Computed values

HfF4 on amorphous SiO2 bearing 4.1 nm⁻² F, coverage 0.69 per nm², intact; r2SCAN+rVV10 (remark: one small patch, and a learned potential made the glass; the surface is metastable, as it has a lower form); deformation energy of the surface 0.28 eV; deformation energy of the adsorbate 0.17 eV; interaction energy of the deformed adsorbate and surface -1.25 eV; nonlocal dispersion term of the adsorption energy -0.39 eV; zero-point energy change on adsorption 0.04 eV; highest harmonic wavenumber of the adsorbate 668 cm-1
HfI4/(2×2)-O/Ru(0001) with a quarter monolayer of hcp-site O, coverage 0.99 per nm², intact; r2SCAN+rVV10 (remark: partly dissociated, with a bond stretched by over 18%; a bond of the surface opens); deformation energy of the surface 1.81 eV; deformation energy of the adsorbate 3.06 eV; interaction energy of the deformed adsorbate and surface -9.48 eV; nonlocal dispersion term of the adsorption energy -1.24 eV; zero-point energy change on adsorption 0.02 eV; highest harmonic wavenumber of the adsorbate 182 cm-1
H2S adsorbed at the bare (100) face of cubic TaN, distorted, coverage 0.65 per nm², intact; r2SCAN+rVV10 (remark: the thin slab distorts; the surface is metastable, as it has a lower form; at best metastable, as a reacted form is lower in r2SCAN+rVV10); deformation energy of the surface 0.10 eV; deformation energy of the adsorbate 0.00 eV; interaction energy of the deformed adsorbate and surface -0.95 eV; nonlocal dispersion term of the adsorption energy -0.23 eV; zero-point energy change on adsorption 0.07 eV; highest harmonic wavenumber of the adsorbate 2574 cm-1
HCl adsorbed on chlorinated α-Al2O3(0001), with 5.1 terminal Cl and 5.1 bridging OH per nm², coverage 0.73 per nm², intact; r2SCAN+rVV10; deformation energy of the surface 0.27 eV; deformation energy of the adsorbate 0.01 eV; interaction energy of the deformed adsorbate and surface -0.47 eV; nonlocal dispersion term of the adsorption energy -0.17 eV; zero-point energy change on adsorption 0.05 eV; highest harmonic wavenumber of the adsorbate 2600 cm-1
Cr(CO)6 adsorbed on amorphous HfO2 with 6.7 OH per nm², coverage 0.84 per nm², intact; r2SCAN+rVV10 (remark: one small patch, and a learned potential made the glass); deformation energy of the surface 0.02 eV; deformation energy of the adsorbate 0.02 eV; interaction energy of the deformed adsorbate and surface -0.77 eV; nonlocal dispersion term of the adsorption energy -0.50 eV
ZrCp(NMe2)3 adsorbed on AlN(0001), with NH2 on three in four of the top Al atoms and NH3 on the rest, coverage 1.00 per nm², intact; r2SCAN+rVV10 (remark: the slab has an unscreened polarization field); deformation energy of the surface 0.02 eV; deformation energy of the adsorbate 0.13 eV; interaction energy of the deformed adsorbate and surface -0.89 eV; nonlocal dispersion term of the adsorption energy -0.66 eV
AlCl3 adsorbed on β-Si3N4(0001) with 6.0 Si-H and 6.0 NH per nm², coverage 0.67 per nm², intact; r2SCAN+rVV10; deformation energy of the surface 0.53 eV; deformation energy of the adsorbate 0.74 eV; interaction energy of the deformed adsorbate and surface -2.86 eV; nonlocal dispersion term of the adsorption energy -0.33 eV; zero-point energy change on adsorption 0.03 eV; highest harmonic wavenumber of the adsorbate 521 cm-1
Sn(NMe2)4 adsorbed on Si(100)-(2×1), with one OH and one H on each dimer, and every OH on the same side of the row, coverage 0.85 per nm², intact; r2SCAN+rVV10 (remark: at best metastable, as a reacted form is lower in r2SCAN+rVV10); deformation energy of the surface 0.39 eV; deformation energy of the adsorbate 0.22 eV; interaction energy of the deformed adsorbate and surface -1.77 eV; nonlocal dispersion term of the adsorption energy -0.59 eV
EtOH adsorbed on bare Cu2O(111), coverage 0.81 per nm², intact; r2SCAN+rVV10; deformation energy of the surface 0.42 eV; deformation energy of the adsorbate 0.05 eV; interaction energy of the deformed adsorbate and surface -1.79 eV; nonlocal dispersion term of the adsorption energy -0.26 eV
NF3 adsorbed on the amorphous InGaZnO4 surface carrying 6.9 OH per square nanometre, coverage 0.86 per nm², intact; r2SCAN+rVV10 (remark: one small patch, and a learned potential made the glass; the surface is metastable, as it has a lower form; at best metastable, as a reacted form is lower in r2SCAN+rVV10); deformation energy of the surface 0.00 eV; deformation energy of the adsorbate 0.01 eV; interaction energy of the deformed adsorbate and surface -0.39 eV; nonlocal dispersion term of the adsorption energy -0.21 eV; zero-point energy change on adsorption 0.02 eV; highest harmonic wavenumber of the adsorbate 1051 cm-1
3-hexyne adsorbed on hydroxylated monoclinic ZrO2(-111), with 4.5 bridging OH per nm², coverage 0.75 per nm², intact; r2SCAN+rVV10; deformation energy of the surface 0.03 eV; deformation energy of the adsorbate 0.02 eV; interaction energy of the deformed adsorbate and surface -0.86 eV; nonlocal dispersion term of the adsorption energy -0.46 eV
pyridine adsorbed on hydroxylated bixbyite Y2O3(111), with 3.1 bridging OH per nm², coverage 0.52 per nm², intact; r2SCAN+rVV10; deformation energy of the surface 0.16 eV; deformation energy of the adsorbate 0.01 eV; interaction energy of the deformed adsorbate and surface -1.27 eV; nonlocal dispersion term of the adsorption energy -0.39 eV
atomic F adsorbed on bare anatase TiO2(001), coverage 0.78 per nm²; r2SCAN+rVV10 (remark: the real surface's reconstruction is left out; a bond of the surface opens); deformation energy of the surface 2.06 eV; interaction energy of the deformed adsorbate and surface -5.18 eV; nonlocal dispersion term of the adsorption energy -0.02 eV; zero-point energy change on adsorption 0.06 eV; highest harmonic wavenumber of the adsorbate 701 cm-1
BF3 adsorbed on 4H-SiC(0001) with monolayer OH termination of the top Si atoms, coverage 1.02 per nm², intact; r2SCAN+rVV10 (remark: an idealized termination); deformation energy of the surface 0.54 eV; deformation energy of the adsorbate 1.16 eV; interaction energy of the deformed adsorbate and surface -2.26 eV; nonlocal dispersion term of the adsorption energy -0.22 eV; zero-point energy change on adsorption 0.03 eV; highest harmonic wavenumber of the adsorbate 1254 cm-1
Mo(CO)6/NiAl(110), clean surface, coverage 1.08 per nm², intact; r2SCAN+rVV10 (remark: at best metastable, as a reacted form is lower in r2SCAN+rVV10); deformation energy of the surface 0.52 eV; deformation energy of the adsorbate 2.55 eV; interaction energy of the deformed adsorbate and surface -4.07 eV; nonlocal dispersion term of the adsorption energy -0.76 eV
Mo(CO)6 adsorbed on amorphous Si2N2O with 1.7 NH2, 3.4 OH and 3.4 NH per nm², coverage 0.85 per nm², intact; r2SCAN+rVV10 (remark: one small patch, and a learned potential made the glass; the surface is metastable, as it has a lower form); deformation energy of the surface 0.04 eV; deformation energy of the adsorbate 0.01 eV; interaction energy of the deformed adsorbate and surface -0.67 eV; nonlocal dispersion term of the adsorption energy -0.45 eV
Mo(CO)6 precursor or reactant on an unpassivated β-Ga2O3(010) surface, coverage 0.73 per nm², intact; r2SCAN+rVV10 (remark: the surface is metastable, as it has a lower form); deformation energy of the surface 1.89 eV; deformation energy of the adsorbate 1.88 eV; interaction energy of the deformed adsorbate and surface -5.49 eV; nonlocal dispersion term of the adsorption energy -0.65 eV
SiBr4 adsorbed on Ir(111), with a quarter layer of O in fcc hollows (2×2), coverage 0.98 per nm², intact; r2SCAN+rVV10 (remark: at best metastable, as a reacted form is lower in r2SCAN+rVV10); deformation energy of the surface 0.93 eV; deformation energy of the adsorbate 3.81 eV; interaction energy of the deformed adsorbate and surface -6.51 eV; nonlocal dispersion term of the adsorption energy -0.94 eV; zero-point energy change on adsorption 0.01 eV; highest harmonic wavenumber of the adsorbate 638 cm-1
H2Se/Ge(100)-p(2×2), clean surface with buckled dimers, coverage 0.78 per nm², intact; r2SCAN+rVV10 (remark: at best metastable, as a reacted form is lower in r2SCAN+rVV10); deformation energy of the surface 0.11 eV; deformation energy of the adsorbate 0.01 eV; interaction energy of the deformed adsorbate and surface -0.99 eV; nonlocal dispersion term of the adsorption energy -0.17 eV; zero-point energy change on adsorption 0.06 eV; highest harmonic wavenumber of the adsorbate 2243 cm-1
HF adsorbed on fluorinated MgO(111), with 13.1 bridging F per nm², coverage 1.09 per nm², intact; r2SCAN+rVV10; deformation energy of the surface 0.02 eV; deformation energy of the adsorbate 0.01 eV; interaction energy of the deformed adsorbate and surface -0.19 eV; nonlocal dispersion term of the adsorption energy -0.05 eV; zero-point energy change on adsorption 0.05 eV; highest harmonic wavenumber of the adsorbate 3952 cm-1
HF adsorbed on fluorinated wurtzite ZnO(0001), with 5.6 bridging F per nm², coverage 0.92 per nm², intact; r2SCAN+rVV10 (remark: the slab has an unscreened polarization field; a bond of the surface opens); deformation energy of the surface 0.52 eV; deformation energy of the adsorbate 0.44 eV; interaction energy of the deformed adsorbate and surface -1.97 eV; nonlocal dispersion term of the adsorption energy -0.09 eV; zero-point energy change on adsorption 0.05 eV; highest harmonic wavenumber of the adsorbate 1842 cm-1
acetylacetone (enol) adsorbed on bare rutile SnO2(110), coverage 0.78 per nm², intact; r2SCAN+rVV10 (remark: at best metastable, as a reacted form is lower in r2SCAN+rVV10); deformation energy of the surface 0.25 eV; deformation energy of the adsorbate 0.17 eV; interaction energy of the deformed adsorbate and surface -2.64 eV; nonlocal dispersion term of the adsorption energy -0.56 eV
1,3-dimethylimidazol-2-ylidene adsorbed on TiN(111), with a full layer of O in the places of the next N, and H on one O in three, coverage 1.08 per nm², intact; r2SCAN+rVV10 (remark: the search probably missed a loosely bound state; an idealized termination; at best metastable, as a reacted form is lower in r2SCAN+rVV10; a bond of the surface opens); deformation energy of the surface 3.30 eV; deformation energy of the adsorbate 0.31 eV; interaction energy of the deformed adsorbate and surface -2.47 eV; nonlocal dispersion term of the adsorption energy -0.44 eV
B2H6 over W(110) half covered by a (2×1) O adlayer in threefold hollows, coverage 0.88 per nm², intact; r2SCAN+rVV10 (remark: at best metastable, as a reacted form is lower in r2SCAN+rVV10); deformation energy of the surface 0.06 eV; deformation energy of the adsorbate 0.05 eV; interaction energy of the deformed adsorbate and surface -0.51 eV; nonlocal dispersion term of the adsorption energy -0.27 eV
HexSH adsorbed on bare Cu(111), coverage 0.67 per nm², intact; r2SCAN+rVV10; deformation energy of the surface 0.06 eV; deformation energy of the adsorbate 0.04 eV; interaction energy of the deformed adsorbate and surface -1.51 eV; nonlocal dispersion term of the adsorption energy -0.63 eV
SiMeCl3 adsorbed on bare CoSi2(111), ending in a Si-Co-Si trilayer, coverage 0.91 per nm², intact; r2SCAN+rVV10 (remark: at best metastable, as a reacted form is lower in r2SCAN+rVV10); deformation energy of the surface 0.00 eV; deformation energy of the adsorbate 0.00 eV; interaction energy of the deformed adsorbate and surface -0.42 eV; nonlocal dispersion term of the adsorption energy -0.31 eV
C2H4 adsorbate on hexagonal La2O3(0001) bearing 10.0 OH per nm² from hydroxylation, coverage 0.83 per nm², intact; r2SCAN+rVV10 (remark: one of several forms of this termination; the surface is metastable, as it has a lower form); deformation energy of the surface 0.03 eV; deformation energy of the adsorbate 0.00 eV; interaction energy of the deformed adsorbate and surface -0.39 eV; nonlocal dispersion term of the adsorption energy -0.19 eV; zero-point energy change on adsorption 0.04 eV; highest harmonic wavenumber of the adsorbate 3208 cm-1
HfCp(NMe2)3 adsorbed on bare C54-TiSi2(001), coverage 0.64 per nm², intact; r2SCAN+rVV10 (remark: partly dissociated, with a bond stretched by over 18%; the thin slab distorts; the surface is metastable, as it has a lower form); deformation energy of the surface 0.74 eV; deformation energy of the adsorbate 4.20 eV; interaction energy of the deformed adsorbate and surface -6.74 eV; nonlocal dispersion term of the adsorption energy -1.10 eV
SiMe3(NEt2) adsorbed on Si0.5Ge0.5(100)-(2×1), with one H on each dimer atom, coverage 0.82 per nm², intact; r2SCAN+rVV10 (remark: one random arrangement of the alloy); deformation energy of the surface 0.00 eV; deformation energy of the adsorbate 0.00 eV; interaction energy of the deformed adsorbate and surface -0.56 eV; nonlocal dispersion term of the adsorption energy -0.45 eV
methanol adsorbed on clean Co(0001), coverage 1.19 per nm², intact; r2SCAN+rVV10; deformation energy of the surface 0.08 eV; deformation energy of the adsorbate 0.01 eV; interaction energy of the deformed adsorbate and surface -0.79 eV; nonlocal dispersion term of the adsorption energy -0.22 eV; zero-point energy change on adsorption 0.04 eV; highest harmonic wavenumber of the adsorbate 3715 cm-1
C2H6 on a free-standing graphene monolayer, coverage 0.77 per nm², intact; r2SCAN+rVV10; deformation energy of the surface 0.00 eV; deformation energy of the adsorbate 0.00 eV; interaction energy of the deformed adsorbate and surface -0.20 eV; nonlocal dispersion term of the adsorption energy -0.13 eV